compound, symmetry, case, functional, result
Ba3MgTl, Cmcm, -, r²SCAN+rVV10, mean surface energy of the equilibrium morphology 0.44 J m-2; largest {hkl} Wulff area fraction 37 %; flatness of the Wulff construction 1.58; degree of elongation of the equilibrium particle shape 1; ECS sphericity 0.88; formation energy at a particle size of 5 nm -0.096 eV per atom
cerium rhodium indium antimonide (CeRhIn4Sb), "P4/mmm, No. 123", -, r²SCAN+rVV10, bulk modulus B0 72 GPa
As3Ga5Te3, "Cm, No. 8", -, r2SCAN meta-GGA, bulk modulus B0 49 GPa
Cs2GeTe3O12, R-3m, -, HSE06 hybrid DFT, calculated minimum direct energy gap 2.76 eV; calculated Eg (with SOC) 2.46 eV; density 5.99 g/cc; E_hull (compound itself excluded from the hull) -55 meV atom⁻¹
niobium silicide (NbSi), "Pnma, No. 62", "(210) surface, slab: large", "BEEF-vdW, on RPBE's structures", "ΔE_ads of H* (DFT, BEEF-vdW) 0.16 eV; ΔE_ads of N* (DFT, BEEF-vdW) -0.54 eV; ΔE_H* − ΔE_N* from BEEF-vdW 0.70 eV"
Cu16Zn8Ge7SiS32, P-42m, -, r²SCANh, total magnetic moment per atom 0.0 μB/atom
Sr4MnTi3O12, Im-3m, -, r2SCAN meta-GGA, density 5.28 g/cc; E_hull (compound itself excluded from the hull) 4 meV atom⁻¹; cohesive energy Ec 6.18 eV per atom
scandium zirconium nitride (ScZrN2), "P4/mmm, No. 123", -, GGA-PBEsol, E_form -2.1 eV per atom